{"compound": "Pb3Ba", "space_group": "Pm-3m", "method": "DFT-PBE", "atomic volume [Å³/atom]": 34.0}
{"compound": "Pd3Co", "space_group": "Pm-3m", "method": "DFT-PBEsol", "electronic DOS in a window of about ±0.4 eV centered on the Fermi energy [states/eV per atom]": 1.485, "spin polarization near the Fermi level [%]": -61.03, "maximum spin magnetic moment on a single atom [Bohr magnetons]": 2.098, "measured": "Pd3Co (phase not stated): ordered moment 2 μB (for Co, neutron diffraction)"}
{"compound": "211 MAX phase AlTi2C", "method": "rSCAN", "electronic DOS in a window of about ±0.4 eV centered on the Fermi energy [states/eV per atom]": 0.352}
{"compound": "Al5P2As3", "space_group": "Cm", "system": "(010) surface, 4.0 Å film", "method": "PET-OMAD-S (machine-learned potential)", "surface formation energy [J m⁻²]": 0.74}